DFT results

Within PBEsol, PdNi2Ga in P4/mmm, No. 123 (biaxially strained by -0.8% in the (110) plane) (remark: without LO-TO splitting) is found to have a highest zone-center phonon of 273 cm-1.

Within GFN1-xTB (tight binding), Si5GeSn4 in R3m, No. 160 (at a pressure of 4 GPa) is found to have a volume of 25.1 Å³/atom.